When Ge–O bond cleavage in GeF3-OGe(OH)3 (a cluster model of GeO2) by F⁻ in aqueous solution (associative alternative to the lowest reaction path identified, at 1 M etchant with 3 more explicit waters) is calculated with r2SCAN-D4/SMD//B3LYP-D4 (remark: this method missed its lab check; rough, as a constrained structure stands in for a saddle), the Gibbs energy barrier at 25 °C (largest rise from the reactants or any minimum reached first) is 36.8 kJ/mol.
When gaseous Cu(C14H28N3OS)2 (C14H28N3OS has SMILES CC(C)N(C(=O)N=C([S-])N(C(C)C)C(C)C)C(C)C) (from the crystal with space group P-1, 1 formula unit per primitive cell) is calculated with r2SCAN on an unrelaxed geometry taken from a crystal, the energy of the S = 3/2 state relative to the S = 1/2 state is 353 kJ/mol.
We ran r2SCAN+rVV10 on scandium-doped ZrO2 in the polar Pca2_1 phase, Sc on 6.25% of cation sites with compensating V_O on 1.56% of O sites ((111)-oriented film at -2% biaxial strain, single Zr30Sc2O63 special quasirandom structure, lowest unconstrained polarization-switching path found for 32 formula units) (remark: not checked against measurements; its saddle is one of uniform reversal) and found that its switching barrier is 17.3 meV per formula unit.
We ran RPBE ΔSCF on r2SCAN+rVV10 geometries on a C atom (bonded to O and 2 C) of intact adsorbed acetone on adsorbate-free Ir(111) (surface coverage 0.98 nm⁻²) (remark: not checked against measurements) and found that its core-level C 1s binding-energy shift (relative to C bonded to O and 2 C in gaseous acetone, after adding the adsorbate-free surface's work function) is -2.36 eV.
We ran ωB97M-V/SMD//B3LYP-D4 with no outer waters on [Ru(C7H5O2)(H2O)5]²⁺(aq) (octahedral, doublet, ligand bound by 1 carboxyl O; ligand, in any protonation state: benzoate) and found that its Wiberg bond order from Ru to the ligand's carboxyl O is 0.53, its lowest Wiberg bond order from Ru to water is 0.32 and its highest Wiberg bond order from Ru to water is 0.40.
When a Cl atom (bonded to Ta; Cl-Ta 2.29 Å; one of 2 alike) of intact adsorbed TaCl5 on amorphous InGaZnO4 surface with OH at an areal density of 6.9 nm⁻² (surface coverage 0.86 nm⁻²) is calculated with r2SCAN ΔSCF on r2SCAN+rVV10 geometries (remark: not checked against measurements; one small patch, and a learned potential made the glass; the surface is metastable, as it has a lower form; at best metastable, as a reacted form is lower; a bond of the surface opens), the core-level Cl 2p3/2 binding-energy shift (relative to Cl bonded to Ta in gaseous TaCl5, 2.32 Å from its heavy neighbour) is -1.58 eV, the initial-state part of the Cl 2p3/2 shift (relative to Cl bonded to Ta in gaseous TaCl5, 2.32 Å from its heavy neighbour) is -0.74 eV and the final-state (screening) part of the Cl 2p3/2 shift (relative to Cl bonded to Ta in gaseous TaCl5, 2.32 Å from its heavy neighbour) is -0.84 eV.
We ran transition-state theory on rev-vdW-DF2//r2SCAN+rVV10 on MoO2Cl2 adsorbed on a full inhibitor layer of isopropanol (bound by iPrOH → C3H7O* + ½ H2; 3.9 per nm²) on clean molybdenum (110) surface (1.54 nm² supercell, gas pressure 10 Pa) (remark: not checked against measurements; with estimated vibrations) and found that its log10 of the equilibrium fractional coverage by the intact molecule, ignoring reactions (400 °C) is -8.7.
When the band of the bend of OH bonded to three Al (the lower in wavenumber of 2 such; 7 modes per cell) on chlorinated α-Al2O3(0001), with 5.1 terminal Cl and 5.1 bridging OH per nm² (1.4 nm² surface cell) is calculated with r2SCAN+rVV10 (remark: such values missed their lab check in r2SCAN+rVV10; less sure, as it couples to atoms that were held), the harmonic wavenumber (intensity-weighted mean) is 705 cm-1 and the harmonic wavenumber with D in place of H is 623 cm-1.